Calculations on As on the S site (site 2 of 3) in Na2Sr2CS (P-6, no. 174) (1 in every 6 substituted) with PBE+D3(BJ) yield a maximum spin magnetic moment on a single atom of 0.281 μ_B.

With PBE+rVV10L+U, we obtain for an atomically thin sheet of VCrO2Br2 a maximum spin magnetic moment on a single atom of 3.129 μ_B.

Calculations on EuIn2Bi2(10-10) surface (P-3m1, no. 164) (film 13.9 angstroms in thickness) with r2SCAN yield a maximum spin magnetic moment on a single atom of 6.924 μ_B.

With r2SCAN+rVV10, we obtain for Cd on the In site in a sheet of ordered In0.5Ga0.5Se (1 in every 9 substituted) a maximum spin magnetic moment on a single atom of 0.091 μ_B.

With RPBE, we obtain for BaCuF4(010) surface (Cmc21, no. 36) (film 7.1 angstroms in thickness) (remark: doubtful) a maximum spin magnetic moment on a single atom of 0.182 μ_B.

Calculations on an atomically thin sheet of MnBi2S2Te2 (R3m, no. 160) (1-layer-thick film) with LDA yield a maximum spin magnetic moment on a single atom of 4.566 μ_B.

With PBE, we obtain for the (001) surface of MnS2 (Pa-3) (5.4 Å film) a maximum spin magnetic moment on a single atom of 2.844 μ_B.

Calculations on a neutral Na vacancy in Na6CdCl8 (Fm-3m) (30-atom cell) with vdW-DF yield a maximum spin magnetic moment on a single atom of 0.122 μ_B.

Calculations on Na2MnCoAs2 (P-4m2) with PBEsol (remark: doubtful) yield a maximum spin magnetic moment on a single atom of 2.236 μ_B.

With HSE06, we obtain for NiO (R-3m, no. 166) a maximum spin magnetic moment on a single atom of 1.644 μ_B. Measurements on it find an ordered moment of 1.8 μB (NaCl type, rhombohedrally distorted, for Ni).

Calculations on CdMnTe2(100) surface (Pmn21, no. 31) (film 9.2 angstroms in thickness) with PBE+U (remark: not the ground state) yield a maximum spin magnetic moment on a single atom of 4.575 μ_B.

With PBE, we obtain for O3-KCrS2(11-20) surface (film 3.6 angstroms in thickness) a maximum spin magnetic moment on a single atom of 2.938 μ_B.